Calculated properties

With DFT (r2SCAN), we obtain for rhombohedral CaLaSbTe [R3m, no. 160] a mean atomic volume of 34.4 A^3/atom. Calculations on BeMn3Te4 [P3m1] with SevenNet-0 (machine-learned potential) (remark: not the ground state) yield a c$_{44}$ of 7.83 GPa, a polycrystalline Poisson's ratio ν (Hill average) of 0.386, a longitudinal sound velocity v$_{l}$ (polycrystalline) of 3.458 km s⁻¹, a transverse sound velocity v$_{t}$ of the polycrystalline aggregate of 1.488 km s⁻¹ and a θ$_{D}$^el of 161.3 K. Calculations on tetragonal intermetallic TiNbAgAl$_{5}$ [P4/mmm, no. 123] with hybrid DFT (HSE06) (remark: doubtful: it includes the strain energy of another functional's geometry) yield an E$_{form}$ of -0.22 eV/atom. Calculations on orthorhombic ordered Sn$_{0.25}$Si$_{0.25}$Ge$_{0.5}$ [Fmm2, no. 42] ((010) in-plane biaxial strain of +4.5%) with PET-OMat-S (machine-learned potential) yield a strain energy per atom of 33.19 meV atom⁻¹ and a direction-averaged in-plane stress σ$_{ip}$ (positive for tension) of 3.945 GPa. With DFT (PBEsol), we obtain for tetragonal BaSrCa$_{2}$Bi$_{2}$O [I4mm, no. 107] a mean atomic volume of 29.3 A^3/atom. With DFT (r2SCAN), we obtain for K3NaN4I2 [Cm] a mean atomic volume of 27.1 A^3/atom. With MACE-MPA-0 (machine-learned potential), we obtain for In3Ga2P3As2 [Imm2] an E$_{form}$ of -0.28 eV/atom. Calculations on trigonal intermetallic Pt$_{2}$AgGa$_{2}$ [P$\bar{3}$m1, no. 164] (cell parameters taken from Pt$_{2}$ZnGa$_{2}$) with DFT (r2SCAN) yield a mean nearest-neighbour distance of 2.488 Å and a mean bond length between the Ag site and its 6 nearest neighbours of 2.659 Å. Calculations on cubic ordered CoGa$_{0.5}$Al$_{0.5}$ [Fm$\bar{3}$m, no. 225] with DFT (r2SCAN) yield a c$_{44}$ of 148.1 GPa, a polycrystalline Poisson's ratio ν (Hill average) of 0.272, a longitudinal sound velocity v$_{l}$ (polycrystalline) of 6.642 km s⁻¹, a transverse sound velocity v$_{t}$ of the polycrystalline aggregate of 3.717 km s⁻¹ and a θ$_{D}$^el of 548.2 K. Calculations on orthorhombic ordered Ba$_{0.5}$Sr$_{1.5}$CoPdN [Fmmm, no. 69] ((010) in-plane biaxial strain of -0.5%) with hybrid DFT (HSE06) yield a mean atomic volume of 20.8 A^3/atom. Calculations on hexagonal CdTe ((11$\bar{2}$0) in-plane biaxial strain of +3%) with PBEsol+D3(BJ) yield a lowest optical phonon frequency at Γ (imaginary shown as negative) of 26.22 cm-1. Calculations on Cs2TiF4Cl2 [C2/m] (at 2 GPa) with hybrid DFT (HSE06) yield a mean atomic volume of 22.0 A^3/atom. Calculations on Sr4YSc7O16 [Pm] with r²SCAN+D3(BJ)-ATM yield an electron band mass of 0.87 mₑ. Calculations on triclinic Cd$_{2}$Zn$_{4}$SeS$_{5}$ [P1, no. 1] with PBEsol+D3 yield a theoretical lowest direct band-gap energy E$_{dir}$ of 1.773 eV. With MS-PBEl, we obtain for CrIrTe [Cmcm] an electronic DOS in a window of about ±0.2 eV centered on the Fermi energy of 0.353 states/eV per atom. Calculations on anti-CdCl2-type Y$_{2}$C with MS2 yield an electronic DOS in a window of about ±0.2 eV centered on the Fermi energy of 0.781 states/eV per atom and a mean magnitude of the group velocity on the Fermi surface of 2.015 10⁵ m/s. With hybrid DFT (HSE06), we obtain for tetragonal ordered Ga$_{0.8}$Al$_{0.2}$Sb [I$\bar{4}$, no. 82] an E$_{form}$ of -0.26 eV/atom. Calculations on AlNbO4 [F-43m] with SCAN+rVV10 yield a mean atomic volume of 23.4 A^3/atom. With PET-MAD-S 1.6 (machine-learned potential), we obtain for rhombohedral In$_{4}$AlN$_{4}$Sb [R3m, no. 160] a lowest optical phonon frequency at Γ (imaginary shown as negative) of 22.81 cm-1. Calculations on orthorhombic intermetallic ZnCuAl [Ama2, no. 40] with DFT (r2SCAN) yield an E$_{form}$ of -0.10 eV/atom. Calculations on orthorhombic Fr$_{2}$RbBiH$_{3}$F$_{3}$ [Fmm2, no. 42] with N12 yield an electron band mass of 1.05 mₑ. With DFT (PBEsol), we obtain for Cd3Pt4Hg [I4/mmm] (on the lattice of Cd3Pt4Zn) (remark: without LO-TO splitting) an ω$_{max}$(Γ) of 196 cm-1. Calculations on trigonal intermetallic MgNi$_{3}$Ag$_{2}$ [P$\bar{3}$m1, no. 164] with WC yield an electronic DOS in a window of about ±0.2 eV centered on the Fermi energy of 0.558 states/eV per atom. Calculations on monoclinic NaAuSnSe$_{2}$ (sodium gold tin selenide) [P2/c, no. 13] with DFT (PBEsol) yield a lowest optical phonon frequency at Γ (imaginary shown as negative) of 39.35 cm-1. Calculations on CaZnIn5 [P4/mmm] with DFT (PBEsol) yield a mean atomic volume of 24.3 A^3/atom. With r²SCAN+D3(BJ), we obtain for monoclinic ordered AuAlSe$_{0.5}$S$_{1.5}$ [Pm, no. 6] a mean atomic volume of 22.9 A^3/atom. Calculations on MgHg2S3 [Immm] with DFT (LDA) yield an E$_{form}$ of -0.58 eV/atom. With hybrid DFT (HSE06), we obtain for trigonal Al$_{3}$P$_{2}$As [P3m1, no. 156] (uniaxial strain ∥ [1$\bar{1}$00]: -0.75%) a theoretical lowest direct band-gap energy E$_{dir}$ of 3.274 eV. With PET-OMAD-S (machine-learned potential), we obtain for rhombohedral LaSbO$_{3}$ [R3m, no. 160] a c$_{11}$ of 76.60 GPa, a c$_{12}$ of 78.69 GPa, a c$_{13}$ of 20.14 GPa, a c$_{33}$ of 25.48 GPa and a c$_{44}$ of -1.78 GPa. With r²SCAN+D3(BJ)-ATM, we obtain for CsLaS2 [R3m] an ε$_{∞}$ (isotropic average) of 4.399, a n$_{avg}$ (long-wavelength limit, mean over directions) of 2.097 and a signed birefringence (n$_{ε}$ − n$_{ω}$) of -0.142. Calculations on tetragonal Fr$_{2}$CsBiH$_{2}$F$_{4}$ [I4/mmm, no. 139] with r²SCAN+D3(BJ) yield an electron band mass of 1.08 mₑ. Calculations on tetragonal BSi$_{2}$As [I$\bar{4}$2d, no. 122] with MACE-MPA-0 (machine-learned potential) (remark: without LO-TO splitting) yield an ω$_{max}$(Γ) of 426 cm-1.